Calculated properties

| Formula | Space group | Functional | Result |
|---|---|---|---|
| V3CP | Pnma | r²SCAN | intraband plasma frequency 2.70 eV; root-mean-square Fermi velocity 2.16 ×10⁵ m/s; ρ·λ 16.1 ×10⁻¹⁶ Ω m²; lowest plasma frequency ωp 2.58 eV; largest intraband plasma frequency 2.87 eV; product of bulk resistivity and mean free path (ρ0λ) along the optimal axis 14.5 ×10⁻¹⁶ Ω m² |
| HfNiPdPt | Pmmm, orthorhombic | r²SCAN | intraband plasma frequency 2.53 eV; root-mean-square Fermi velocity 5.88 ×10⁵ m/s; ρ·λ 54.8 ×10⁻¹⁶ Ω m²; lowest plasma frequency ωp 2.43 eV; largest intraband plasma frequency 2.60 eV; product of bulk resistivity and mean free path (ρ0λ) along the optimal axis 51.1 ×10⁻¹⁶ Ω m² |
| TiPt₁₂In₃ | P4/mmm, tetragonal | r²SCAN | intraband plasma frequency 3.41 eV; root-mean-square Fermi velocity 3.20 ×10⁵ m/s; ρ·λ 14.8 ×10⁻¹⁶ Ω m²; lowest plasma frequency ωp 2.89 eV; largest intraband plasma frequency 3.64 eV; product of bulk resistivity and mean free path (ρ0λ) along the optimal axis 13.1 ×10⁻¹⁶ Ω m² |
| LaCuGe₃ | P2/m, monoclinic | r²SCAN | intraband plasma frequency 2.92 eV; root-mean-square Fermi velocity 5.53 ×10⁵ m/s; ρ·λ 34.1 ×10⁻¹⁶ Ω m²; lowest plasma frequency ωp 1.97 eV; largest intraband plasma frequency 3.39 eV; product of bulk resistivity and mean free path (ρ0λ) along the optimal axis 27.6 ×10⁻¹⁶ Ω m² |
| SrCa3Cu2 | C2/m | r²SCAN | intraband plasma frequency 3.23 eV; root-mean-square Fermi velocity 4.24 ×10⁵ m/s; ρ·λ 21.4 ×10⁻¹⁶ Ω m²; lowest plasma frequency ωp 2.91 eV; largest intraband plasma frequency 3.50 eV; product of bulk resistivity and mean free path (ρ0λ) along the optimal axis 18.6 ×10⁻¹⁶ Ω m² |
| LaPtGe | P-6m2, hexagonal | r²SCAN | intraband plasma frequency 3.97 eV; root-mean-square Fermi velocity 4.32 ×10⁵ m/s; ρ·λ 15.4 ×10⁻¹⁶ Ω m²; lowest plasma frequency ωp 2.99 eV; largest intraband plasma frequency 4.38 eV; product of bulk resistivity and mean free path (ρ0λ) along the optimal axis 13.7 ×10⁻¹⁶ Ω m² |
| MnFe₂AlC | C2/m, monoclinic | r²SCAN | intraband plasma frequency 2.58 eV; root-mean-square Fermi velocity 3.07 ×10⁵ m/s; ρ·λ 23.4 ×10⁻¹⁶ Ω m²; lowest plasma frequency ωp 2.32 eV; largest intraband plasma frequency 2.91 eV; product of bulk resistivity and mean free path (ρ0λ) along the optimal axis 18.1 ×10⁻¹⁶ Ω m² |
| Pt₈Au | Immm, orthorhombic | r²SCAN | intraband plasma frequency 6.91 eV; root-mean-square Fermi velocity 4.46 ×10⁵ m/s; ρ·λ 5.38 ×10⁻¹⁶ Ω m²; lowest plasma frequency ωp 6.53 eV; largest intraband plasma frequency 7.47 eV; product of bulk resistivity and mean free path (ρ0λ) along the optimal axis 4.51 ×10⁻¹⁶ Ω m² |
| Ti₅VRh₆ | Immm, orthorhombic | r²SCAN | intraband plasma frequency 2.76 eV; root-mean-square Fermi velocity 2.68 ×10⁵ m/s; ρ·λ 19.4 ×10⁻¹⁶ Ω m²; lowest plasma frequency ωp 2.38 eV; largest intraband plasma frequency 3.20 eV; product of bulk resistivity and mean free path (ρ0λ) along the optimal axis 13.2 ×10⁻¹⁶ Ω m² |
| Hf2Ni3Zn | P4mm | r²SCAN | intraband plasma frequency 3.52 eV; root-mean-square Fermi velocity 4.17 ×10⁵ m/s; ρ·λ 17.1 ×10⁻¹⁶ Ω m²; lowest plasma frequency ωp 2.56 eV; largest intraband plasma frequency 3.92 eV; product of bulk resistivity and mean free path (ρ0λ) along the optimal axis 13.8 ×10⁻¹⁶ Ω m² |
| MgHfZnGa | Pmmm, orthorhombic | r²SCAN | intraband plasma frequency 4.92 eV; root-mean-square Fermi velocity 7.27 ×10⁵ m/s; ρ·λ 15.9 ×10⁻¹⁶ Ω m²; lowest plasma frequency ωp 4.37 eV; largest intraband plasma frequency 5.46 eV; product of bulk resistivity and mean free path (ρ0λ) along the optimal axis 13.1 ×10⁻¹⁶ Ω m² |
| Y₃RhPt₂ | Cmmm, orthorhombic | r²SCAN | intraband plasma frequency 5.94 eV; root-mean-square Fermi velocity 7.75 ×10⁵ m/s; ρ·λ 11.0 ×10⁻¹⁶ Ω m²; lowest plasma frequency ωp 5.88 eV; largest intraband plasma frequency 5.98 eV; product of bulk resistivity and mean free path (ρ0λ) along the optimal axis 10.8 ×10⁻¹⁶ Ω m² |
| Ca₃Cu₂Si₄ | C2/m, monoclinic | r²SCAN | intraband plasma frequency 3.62 eV; root-mean-square Fermi velocity 5.25 ×10⁵ m/s; ρ·λ 21.7 ×10⁻¹⁶ Ω m²; lowest plasma frequency ωp 2.14 eV; largest intraband plasma frequency 4.43 eV; product of bulk resistivity and mean free path (ρ0λ) along the optimal axis 15.1 ×10⁻¹⁶ Ω m² |
| Ca4Ag2N | I41/amd | r²SCAN | intraband plasma frequency 3.17 eV; root-mean-square Fermi velocity 3.92 ×10⁵ m/s; ρ·λ 22.8 ×10⁻¹⁶ Ω m²; lowest plasma frequency ωp 2.44 eV; largest intraband plasma frequency 3.47 eV; product of bulk resistivity and mean free path (ρ0λ) along the optimal axis 18.9 ×10⁻¹⁶ Ω m² |
| Ca₂IrPt₃Ga₄ | P-4m2, tetragonal | r²SCAN | intraband plasma frequency 4.24 eV; root-mean-square Fermi velocity 6.09 ×10⁵ m/s; ρ·λ 17.3 ×10⁻¹⁶ Ω m²; lowest plasma frequency ωp 3.64 eV; largest intraband plasma frequency 4.51 eV; product of bulk resistivity and mean free path (ρ0λ) along the optimal axis 15.0 ×10⁻¹⁶ Ω m² |
| NdAuSb2 | P4/nmm | r2SCAN+rVV10 | intraband plasma frequency 4.79 eV; root-mean-square Fermi velocity 8.53 ×10⁵ m/s; ρ·λ 21.3 ×10⁻¹⁶ Ω m²; lowest plasma frequency ωp 2.30 eV; largest intraband plasma frequency 5.64 eV; product of bulk resistivity and mean free path (ρ0λ) along the optimal axis 16.2 ×10⁻¹⁶ Ω m² |
| PdSn | P6₃/mmc, hexagonal | r²SCAN | intraband plasma frequency 7.37 eV; root-mean-square Fermi velocity 9.73 ×10⁵ m/s; ρ·λ 9.45 ×10⁻¹⁶ Ω m²; lowest plasma frequency ωp 6.02 eV; largest intraband plasma frequency 7.95 eV; product of bulk resistivity and mean free path (ρ0λ) along the optimal axis 8.17 ×10⁻¹⁶ Ω m² |
| MgRhSi₂ | Cmcm, orthorhombic | r²SCAN | intraband plasma frequency 4.76 eV; root-mean-square Fermi velocity 6.82 ×10⁵ m/s; ρ·λ 15.8 ×10⁻¹⁶ Ω m²; lowest plasma frequency ωp 3.86 eV; largest intraband plasma frequency 5.46 eV; product of bulk resistivity and mean free path (ρ0λ) along the optimal axis 12.0 ×10⁻¹⁶ Ω m² |
| Sc₅P₄Se | I4/m, tetragonal | r²SCAN | intraband plasma frequency 3.52 eV; root-mean-square Fermi velocity 6.79 ×10⁵ m/s; ρ·λ 27.4 ×10⁻¹⁶ Ω m²; lowest plasma frequency ωp 3.42 eV; largest intraband plasma frequency 3.72 eV; product of bulk resistivity and mean free path (ρ0λ) along the optimal axis 24.6 ×10⁻¹⁶ Ω m² |
| Ca12Ag6Sn | Im-3 | r²SCAN | intraband plasma frequency 1.74 eV; root-mean-square Fermi velocity 2.17 ×10⁵ m/s; ρ·λ 40.1 ×10⁻¹⁶ Ω m² |
| NiIr₈ | I4/mmm, tetragonal | r²SCAN | intraband plasma frequency 5.96 eV; root-mean-square Fermi velocity 4.24 ×10⁵ m/s; ρ·λ 6.39 ×10⁻¹⁶ Ω m²; lowest plasma frequency ωp 5.87 eV; largest intraband plasma frequency 6.12 eV; product of bulk resistivity and mean free path (ρ0λ) along the optimal axis 5.90 ×10⁻¹⁶ Ω m² |
| CaCuZn₂ | Cmcm, orthorhombic | r²SCAN | intraband plasma frequency 5.51 eV; root-mean-square Fermi velocity 7.26 ×10⁵ m/s; ρ·λ 12.9 ×10⁻¹⁶ Ω m²; lowest plasma frequency ωp 3.68 eV; largest intraband plasma frequency 6.37 eV; product of bulk resistivity and mean free path (ρ0λ) along the optimal axis 10.1 ×10⁻¹⁶ Ω m² |
| LaRuSb2 | P4/nmm | r2SCAN+rVV10 | intraband plasma frequency 3.92 eV; root-mean-square Fermi velocity 5.96 ×10⁵ m/s; ρ·λ 21.5 ×10⁻¹⁶ Ω m²; lowest plasma frequency ωp 2.20 eV; largest intraband plasma frequency 4.54 eV; product of bulk resistivity and mean free path (ρ0λ) along the optimal axis 17.1 ×10⁻¹⁶ Ω m² |
| Ba₃Cu₄Al₂ | C2/m, monoclinic | r²SCAN | intraband plasma frequency 2.98 eV; root-mean-square Fermi velocity 3.67 ×10⁵ m/s; ρ·λ 23.4 ×10⁻¹⁶ Ω m²; lowest plasma frequency ωp 1.57 eV; largest intraband plasma frequency 4.38 eV; product of bulk resistivity and mean free path (ρ0λ) along the optimal axis 13.1 ×10⁻¹⁶ Ω m² |